Calculated properties

[r2SCAN+rVV10] RbBi₂Br₇ in P-1: F_vib(50 K) = 13 meV per atom, F_vib(100 K) = 2 meV per atom, F_vib(200 K) = -35 meV per atom, F_vib(298 K) = -84 meV per atom, F_vib(600 K) = -279 meV per atom, F_vib(1000 K) = -598 meV per atom
[r²SCAN] SrMnPF in P4/nmm, T/K = 300: κ_lat = 8.4 W m-1 K-1, k_L (no isotope scattering) = 8.4 W m-1 K-1, phonon thermal conductivity κ_ph in grains of size 100 nm = 5.4 W m-1 K-1, phonon thermal diffusivity = 4.1 mm²/s, isochoric volumetric heat capacity = 2.07 MJ/(m³ K), anharmonic phonon linewidth as a percentage of phonon frequency (weighted by heat capacity) = 1.1
[HSE06 with spin–orbit coupling] Ba₄Nb₂TeO₁₂ in R3m, electron transport: highest power factor normalised by the relaxation time at 300 K = 22 ×10¹⁰ W/(m K² s), highest power factor normalised by the relaxation time at 600 K = 35 ×10¹⁰ W/(m K² s), highest power factor normalised by the relaxation time at 900 K = 42 ×10¹⁰ W/(m K² s)
[HSE06 with spin–orbit coupling] SiTe₂ in I-42d: thermopower of the undoped material at 900 K assuming DOS-proportional scattering = 18 μV/K
[r²SCAN] Nd₃CuGeS₇ in P6₃, T/K = 300: κ_ph ∥ a = 2.2 W m-1 K-1, lattice thermal conductivity along the b axis = 2.2 W m-1 K-1, c-axis lattice thermal conductivity = 2.9 W m-1 K-1
[r²SCAN] CaGa₂ in P6₃/mmc: total e–ph coupling constant = 0.10, partial λ of the lowest three phonon branches relative to λ_tot = 22 %, superconducting critical temperature T_c = 0.00 K, superconducting critical temperature T_c (anisotropic calculation) = 0.00 K, phonon-enhanced Sommerfeld coefficient = 0.67 mJ/(K² mol of formula units), total DOS at the Fermi level (both spins) = 0.09 per eV per atom
[r2SCAN with spin–orbit coupling] Zn2GeSiP4 in I-4, holes: thermopower at 300 K for a doping level of 1e+18 cm⁻³ = 507 μV/K, thermopower at 300 K for a doping level of 1e+19 cm⁻³ = 318 μV/K, thermopower at 300 K for a doping level of 1e+20 cm⁻³ = 159 μV/K, thermopower at 300 K for a doping level of 1e+21 cm⁻³ = 48 μV/K
[HSE06 with spin–orbit coupling] Ba₃ScTe₅ in P6₃/mcm: 300 K intrinsic carrier concentration = 1.6e+21 cm⁻³, 600 K intrinsic carrier concentration = 1.6e+21 cm⁻³, 900 K intrinsic carrier concentration = 1.6e+21 cm⁻³
[r²SCAN] Y2OS2 in P21/c (remark: without LO-TO splitting): highest-frequency Γ mode without LO–TO splitting = 516 cm-1
[r²SCAN] PrNiGe₂ in Cmcm: electrical resistivity along the a axis at 300 K = 21 μΩ-cm, 300 K resistivity in the b direction = 37 μΩ-cm, resistivity parallel to c at 300 K = 20 μΩ-cm
[r²SCAN] RbYbO2 in R-3m, at 600 K: median mean free path of heat-carrying phonons = 9.0 nm, v_median of heat-carrying phonons = 2.3 km s⁻¹, median τ of heat-carrying phonons = 4.1 ps
[r2SCAN+rVV10 and r2SCAN] SrCaZnSbAs in Cmc21: maximum longitudinal piezoelectric coefficient e_33* = 0.65 C/m2, maximum longitudinal piezoelectric coefficient d_33* = 18.3 pC/N, maximum shear piezoelectric charge constant = 32.2 pC/N, hydrostatic charge coefficient d_h (absolute value) = 0.5 pC/N, highest longitudinal piezoelectric coefficient g = 102 mV m/N, maximum piezoelectric coupling k² for the thickness mode = 4.1 %
[r2SCAN+U] CrVAsO₆ in P4₂nm: average on-site force constant of Cr = 381 N/m, average on-site force constant of V = 370 N/m, average on-site force constant of As = 479 N/m, average on-site force constant of O = 269 N/m
[r²SCAN] BaIn2F8 in C2/m: specific heat c_v at 298 K = 0.458 kJ/(kg K)
[r²SCAN] Ca₃AsN in Pnma: single-axis r.m.s. amplitude of vibration of N at 0 K = 5.7 pm, single-axis r.m.s. amplitude of vibration of N at 300 K = 8.0 pm, single-axis r.m.s. amplitude of vibration of Ca at 0 K = 5.4 pm, single-axis r.m.s. amplitude of vibration of Ca at 300 K = 11.2 pm, single-axis r.m.s. amplitude of vibration of As at 0 K = 4.7 pm, single-axis r.m.s. amplitude of vibration of As at 300 K = 10.4 pm
[r2SCAN+rVV10] CaPO₃F·2H₂O in P-1: square root of the per-axis mean-square displacement (MSD) of Ca at 0 K = 0.050 angstrom, square root of the per-axis mean-square displacement (MSD) of H at 0 K = 0.141 angstrom, square root of the per-axis mean-square displacement (MSD) of P at 0 K = 0.045 angstrom, square root of the per-axis mean-square displacement (MSD) of O at 0 K = 0.068 angstrom, square root of the per-axis mean-square displacement (MSD) of F at 0 K = 0.071 angstrom